Calculated properties

rev-vdW-DF2 predicts that the AbC BcA-stacked PtSSe/PtS2 heterobilayer with PtSSe on top, ordered Se-Pt-S from the bottom (stacking sequence read from the bottom up, capital letters denote anions, lattice-matched by strain) (remark: not checked against measurements) has an electrostatic potential step (vacuum above minus below) of -532.7 mV, an interlayer shear mode of rigid layers of 13.6 cm-1 and an interlayer breathing mode of rigid layers of 28.9 cm-1.
HSE06-D3(BJ) on r2SCAN+rVV10 geometries predicts that a bilayer of boron phosphide on MoSSe (S-Mo-Se from the bottom) in AbA Ac stacking (stacking sequence read from the bottom up, capital letters denote anions, lattice-matched by strain) (remark: not checked against measurements) has an electrostatic potential step (vacuum above minus below) of 861.8 mV.
HSE06-D3(BJ) on r2SCAN+rVV10 geometries predicts that a bilayer of PtSSe (S-Pt-Se from the bottom) on PtSSe (Se-Pt-S from the bottom) in AcB CaB stacking (sites lettered from the bottom, anions in capitals) (remark: not checked against measurements) has an electrostatic potential step (vacuum above minus below) of -96.1 mV.
optB86b-vdW gives two-layer GaSe in parallel orientation (lower layer AbbA, upper layer BccB) (out-of-plane pressure of 2 GPa, stacking labeled bottom to top, anions in uppercase) (remark: not checked against measurements) an electrostatic potential step (vacuum above minus below) of -40.3 mV, an interlayer shear mode of rigid layers of 19.7 cm-1, an interlayer breathing mode of rigid layers of 36.5 cm-1 and a mean electrostatic potential at the upper layer's atoms minus the lower's of -41.6 mV.
rev-vdW-DF2 gives a bilayer of ZrSSe (Se-Zr-S from the bottom) on GaSe midway between AbbA BaC and AbbA CbA stacking (stacking sequence read from the bottom up, capital letters denote anions, lattice-matched by strain) (remark: not checked against measurements) an electrostatic potential step (vacuum above minus below) of -40.5 mV.
optB86b-vdW predicts that a bilayer of GaSe-type GaInSe2 (Se-Ga-In-Se from the bottom) midway between AbbA BaaB and AbbA CbbC stacking (site order: bottom to top, uppercase = anion) (remark: not checked against measurements) has an electrostatic potential step (vacuum above minus below) of -393.4 mV.
rev-vdW-DF2 gives a bilayer of GaSe-type In2SeTe (Se-In-In-Te from the bottom) midway between AbbA BccB and AbbA CaaC stacking (site order: bottom to top, uppercase = anion) (remark: not checked against measurements) an electrostatic potential step (vacuum above minus below) of 524.8 mV.
optB86b-vdW predicts that an antiparallel bilayer of GaSe-type AlSe on SnS2 in AbC CbbC stacking (stacking sequence read from the bottom up, capital letters denote anions, lattice-matched by strain) (remark: not checked against measurements) has an electrostatic potential step (vacuum above minus below) of 43.9 mV.
optB86b-vdW gives a heterobilayer of SnSSe over ZrSe2, stacked AbC BaC, with atomic planes S, Sn, Se from the bottom up in the upper layer (stacking sequence read from the bottom up, capital letters denote anions, lattice-matched by strain) (remark: not checked against measurements) an electrostatic potential step (vacuum above minus below) of 185.7 mV, an interlayer shear mode of rigid layers of 14.0 cm-1 and an interlayer breathing mode of rigid layers of 30.4 cm-1.
optB86b-vdW predicts that a bilayer of GaSe-type Ga2SSe (Se-Ga-Ga-S from the bottom) on SnS2 midway between AbC AccA and AbC BaaB stacking (stacking sequence read from the bottom up, capital letters denote anions, lattice-matched by strain) (remark: not checked against measurements) has an electrostatic potential step (vacuum above minus below) of -174.3 mV.
HSE06-D3(BJ) on r2SCAN+rVV10 geometries predicts that a bilayer of GaSe-type Ga2SSe (Se-Ga-Ga-S from the bottom) on PtSe2 in AbC AbbA stacking (stacking sequence read from the bottom up, capital letters denote anions, lattice-matched by strain) (remark: not checked against measurements) has an electrostatic potential step (vacuum above minus below) of -65.3 mV.
HSE06-D3(BJ) on r2SCAN+rVV10 geometries gives a bilayer of GaSe-type GaInS2 (S-Ga-In-S from the bottom) on PtSe2 in AbC AbbA stacking (stacking sequence read from the bottom up, capital letters denote anions, lattice-matched by strain) (remark: not checked against measurements) an electrostatic potential step (vacuum above minus below) of -323.0 mV.